Calculated properties

formula  space group  case  theory  theoretical smallest direct gap [eV]
GeSi3  P-4m2  -  HSEsol  1.131
GaAlAsSb  Pmm2  (100) face, 10.5 Å film  HISS  1.668
Ba2Ca2SbBiS  I4mm  (100) surface, 10.4 Å film  rev-vdW-DF2  0.758
HgZn2Te3  Imm2  (010) surface, 13.2 Å film  DFT-LDA  1.134
MgHfN2  R-3m  -  HSE03  3.264
SrAl2Te4  P4/nbm  (101) surface, 7.7 Å film  DFT (r2SCAN)  2.224
CaSnO3  -  (110) surface slab, about 12 Å thick (on the ordered crystal's own axes)  hybrid DFT (HSE06)  3.106
Al2GaP2As  Imm2  (010) surface, 3.9 Å film  GLLB-SC  3.404